AuLaSSrTe₂ (space group Cmcm), (010) surface, film thickness 21.6 Å | DFT-PBEsol | surface energy γ 0.62 J m⁻²
Al₃Ni₅ (space group Pbam), (100) surface, film thickness 4.9 Å | MEAM (force field) | surface energy γ 1.80 J m⁻²
K₂Ni₃Se₄ (space group Fddd), (010) surface, film thickness 7.8 Å | DFT-r2SCAN | surface energy γ 0.82 J m⁻²
AuNa₃O₂ (space group P4₂/mnm), (100) surface, film thickness 4.8 Å | DFT-r2SCAN | surface energy γ 0.57 J m⁻²
ZrAu2Al (space group Fm-3m), (110) surface, 9.3 Å film | EAM (force field) | surface energy γ 1.01 J m⁻²
La3IrPd2Sn3 (space group P-62m), (10-10) surface, 19.6 Å film | PET-OMat-S (machine-learned potential) | surface energy γ 0.84 J m⁻²
HfMgSc₂ (space group P4/mmm), (110) surface, film thickness 6.8 Å | DFT-PBEsol | surface energy γ 1.34 J m⁻²
InNi₈Sn₂ (space group Immm), (001) surface, film thickness 5.5 Å | DFT (LDA) (remark: doubtful: it includes the strain energy of another functional's geometry) | surface energy γ 2.19 J m⁻²
RbLaSe2 (space group R-3m), (11-20) surface, 17.6 Å film | optB88-vdW (remark: doubtful: it includes the strain energy of another functional's geometry) | surface energy γ 0.70 J m⁻²
TiCoAl4 (space group Amm2), (010) surface, 9.8 Å film | MACE-MPA-0 (machine-learned potential) | surface energy γ 1.49 J m⁻²
MnFeAl (space group P4/nmm), (101) surface, 10.7 Å film | DFT-PBEsol | surface energy γ 2.60 J m⁻²
NbRhTaTi (space group F-43m), (110) surface, film thickness 8.9 Å | HSEsol (remark: doubtful: it includes the strain energy of another functional's geometry) | surface energy γ 2.60 J m⁻²
AgCaSr (space group I4mm), (100) surface, film thickness 7.6 Å | DFT-r2SCAN | surface energy γ 0.61 J m⁻²
ordered Ga₁.₅Al₀.₅NP (space group R3m), (11-20) surface, film thickness 5.3 Å | DFT (LDA) (remark: doubtful: it includes the strain energy of another functional's geometry) | surface energy γ 0.96 J m⁻²
hexagonal BiK₃ (space group P6₃/mmc), (0001) surface, film thickness 10.9 Å | r2SCAN+SOC (remark: doubtful: it includes the strain energy of another functional's geometry) | surface energy γ 0.20 J m⁻²
CaF₆Ti (space group C2/m), (100) surface, film thickness 12.3 Å | DFT-HSE06 | surface energy γ 0.30 J m⁻²
CMgTi₂ (space group R-3m), (11-20) surface, film thickness 7.7 Å | DFT-r2SCAN | surface energy γ 2.25 J m⁻²
CoPt2Ni3 (space group P-3m1), (10-10) surface, 4.6 Å film | DFT (LDA) (remark: doubtful: it includes the strain energy of another functional's geometry) | surface energy γ 2.81 J m⁻²
Cd₂Th (space group P6/mmm), (11-20) surface, film thickness 5.0 Å | DFT-HSE06 (remark: doubtful: it includes the strain energy of another functional's geometry) | surface energy γ 0.94 J m⁻²
Cu₂La₄O (space group I4/mmm), (100) surface, film thickness 4.9 Å | DFT-PBEsol | surface energy γ 0.88 J m⁻²
BaLa₂O₆Sn (space group P2₁/c), (001) surface, film thickness 17.4 Å | DFT-HSE06 | surface energy γ 1.15 J m⁻²
V5Pt4Ni (space group P4/mmm), (101) surface, 10.5 Å film | BEEF-vdW (remark: doubtful: it includes the strain energy of another functional's geometry) | surface energy γ 2.58 J m⁻²
monoclinic fergusonite LuNbO₄, (010) surface, film thickness 10.8 Å | DFT-PBEsol | surface energy γ 1.34 J m⁻²
CoSb2-type IrN₂, (010) surface, film thickness 9.8 Å | rMS-RPBEl (remark: doubtful: it includes the strain energy of another functional's geometry) | surface energy γ 2.29 J m⁻²
BMg₂ (space group C2/m), (010) surface, film thickness 9.4 Å | DFT-HSE06 (remark: doubtful: it includes the strain energy of another functional's geometry) | surface energy γ 1.24 J m⁻²
BiSbSrZn (space group I4/mmm), (100) surface, film thickness 9.0 Å | DFT-PBEsol | surface energy γ 0.53 J m⁻²
C₂OZr₃ (space group C2/m), (010) surface, film thickness 14.7 Å | DFT-HSE06 (remark: doubtful: it includes the strain energy of another functional's geometry) | surface energy γ 2.36 J m⁻²
ordered MoSi₀.₅Ge₁.₅ (space group Cm), (010) surface, film thickness 9.8 Å | vdW-DF3-opt1 (remark: doubtful: it includes the strain energy of another functional's geometry) | surface energy γ 2.32 J m⁻²
SSiU (space group P4/nmm), (100) surface, film thickness 3.7 Å | SevenNet-0 (machine-learned potential) | surface energy γ 0.92 J m⁻²
IrLaMgSi₂ (space group I-4m2), (100) surface, film thickness 8.2 Å | DFT-PBEsol | surface energy γ 1.48 J m⁻²
CaLa2ZrO6 (space group R-3), (11-20) surface, 11.9 Å film | MACE-MPA-0 (machine-learned potential) | surface energy γ 0.83 J m⁻²
Ag₄In (space group R-3m), (0001) surface, film thickness 11.7 Å | HSE12s (remark: doubtful: it includes the strain energy of another functional's geometry) | surface energy γ 0.81 J m⁻²